Compound & Symmetry & Case & Theory & Remark & Energy of substitution [eV] \\
\hline
Ca$_{3}$ZnO & R$\bar{3}$m & Cl dopant on an O site (ClO), 1 in every 7 substituted & r²SCAN & - & 3.45 \\
Ge$_{7}$Si & Pm & Al dopant on a Ge site (AlGe) (site 7 of 7), 1 in every 28 substituted & r²SCAN+rVV10 & - & 0.32 \\
BeP2 & C2/c & Al substituting for P (site 1 of 5), 1 in 16 & MACE-MPA-0 (machine-learned potential) & - & 1.24 \\
Na$_{2}$ZrSe$_{3}$ & C2/m & Mg dopant on a Na site (MgNa) (site 1 of 3), 1 in every 12 substituted & SOGGA & doubtful: it includes the strain energy of another functional's geometry & 0.43 \\
MgGeSn2O6 & R3 & Pb substituting for Sn (site 2 of 2), 1 in 8 & TPSS & doubtful: it includes the strain energy of another functional's geometry & 2.68 \\
Bi$_{4}$STe$_{5}$ & P1 & Sn dopant on a Bi site (SnBi) (site 4 of 4), 1 in every 12 substituted & MACE-MPA-0+D3(BJ) (machine-learned potential) & - & -0.07 \\
AgTl$_{2}$AsSe$_{4}$ & P1 & Hg dopant on an Ag site (HgAg), 1 in every 4 substituted & LDA & - & 0.46 \\
AgCd$_{2}$GaS$_{2}$Se$_{2}$ & Cm & Cl dopant on a Se site (ClSe) (next to 3 Cd and 1 Ga), 1 in every 8 substituted & HSE & - & 0.38 \\
ZrSnS$_{2}$Te$_{2}$ & P3m1 & Ga dopant on a Sn site (GaSn) (next to 6 S), 1 in every 8 substituted & LDA & doubtful: it includes the strain energy of another functional's geometry & -0.05 \\
Sc$_{5}$C & R$\bar{3}$m & B dopant on a C site (BC), 1 in every 4 substituted & HSE & - & 1.55 \\
Mn2Ge & P63/mmc & Ga substituting for Mn (11-fold site), 1 in 24 & r²SCAN+rVV10 & doubtful: it includes the strain energy of another functional's geometry & 1.14 \\
InGaAlN3 & P63mc & Pb substituting for In, 1 in 8 & GGA-PBEsol & - & 2.33 \\